We ran ωB97X-D3(BJ) on the GaH(CH3)2 + AlH3 → GaH2(CH3) + AlH2(CH3) TS (ligand exchange, gas phase) (S = 0 pathway, step 2 of 2) and found that its scissile Ga–C bond distance is 3.15 angstrom, its Mayer bond order of the Ga–C bond broken in the reaction is 0.06, its scissile Al–H bond distance is 1.87 angstrom, its Mayer bond order of the Al–H bond broken in the reaction is 0.29, its Ga-H bond distance (bond that forms during the reaction) is 1.64 angstrom and its bond order (Mayer) of the Ga–H bond formed on going from reactants to products is 0.64.